Computed values

Crystal; Symmetry; System; Functional; Remark; Quadrupole coupling eQVzz/h of ¹¹⁵In [MHz]; Field-gradient asymmetry η; Net spin on the atom (in its Voronoi cell) [electrons]; Net s spin on the atom (in its PAW sphere) [electrons]; Net p spin on the atom (in its PAW sphere) [electrons]; Net d spin on the atom (in its PAW sphere) [electrons]
bixbyite In2O3; Ia-3; Na on In's site, charge -1, spin 1/2, on the In site with 6 O at a mean 2.18 Å, about C1 symmetry, nucleus: In with 6 O at 2.12 to 2.22 Å, 2.16 Å from the atom with the most spin; HSE06 hybrid DFT; this charge is never the stable one; -96.1; 0.73; -0.008; -0.004; -0.007; -0.001
GaInO4Zn; P2/m, no. 10; technetium replacing gallium, Ga and Zn ordered in rows, charge +2, spin 1, about Cs symmetry, nucleus: In with 6 O at 2.15 to 2.31 Å, 3.67 Å from the atom with the most spin; HSE06 hybrid DFT; -; 220; 0.49; 0.004; 0.001; 0.002; 0.001